Task: estimate the HSE result for Y2PbSi (Amm2, orthorhombic).
Answer: theoretical band gap 0.0 eV